The reaction Si-CH3 + HF → Si-F + CH4 of one molecule with one Si-CH3 bond in hydrogenated amorphous silicon carbonitride (SiCN:H) with 39% H (modelled as Si36N22C28H54) (at one 1.87 Å bond picked as typical, with the attacked Si bonded to 1 H and 3 C, and the leaving C to 3 H and 1 Si at angles of 105°, 113° and 114° to the bond, with the molecule beside it, before it reacts) was studied in r²SCAN+rVV10 (remark: the glass is a bond-switching model), where its Bader charge of the attacked Si equals 2.74 e, its Bader charge of the leaving C equals -0.72 e, its Bader charge of the molecule's F equals -0.81 e and its Bader charge of the transferred H equals 0.71 e. The reaction Si-CH3 + HCl → Si-Cl + CH4 of one molecule with one Si-CH3 bond in porous organosilicate glass (SiCOH) with two methyl groups to three Si (modelled as Si27C18O45H54) (at one 1.84 Å bond picked for a low transition state, with the attacked Si bonded to O at 1.62, O at 1.62, O at 1.63 and C at 1.84 Å, and the leaving C to 3 H and 1 Si at angles of 111°, 111° and 112° to the bond, with the molecule beside it, before it reacts) was studied in r²SCAN+rVV10 (remark: the glass is a bond-switching model), where its Bader charge of the attacked Si equals 3.15 e, its Bader charge of the leaving C equals -0.75 e, its Bader charge of the molecule's Cl equals -0.39 e and its Bader charge of the transferred H equals 0.37 e. The reaction Si-C + NH3 → Si-NH2 + H-C of one molecule with one Si-C bond in Si40C44H60 model of a-SiC:H at 42 at% H (at one 1.88 Å bond picked as typical, with the attacked Si bonded to 4 C, and the leaving C to 2 H and 2 Si at angles of 107°, 108° and 111° to the bond, before the molecule comes) was studied in r²SCAN+rVV10 (remark: the glass is a bond-switching model), where its Bader charge of the attacked Si equals 2.72 e and its Bader charge of the leaving C equals -1.46 e.